Calculated properties

[DFT (PBEsol)] Zr6RuSi2 (P-62m): calculated band-gap energy = 0.0 eV
[DFT (r2SCAN)] Sc4AsS3 (100) (I4/mmm), 7.8 Å film: calculated band-gap energy = 0.0 eV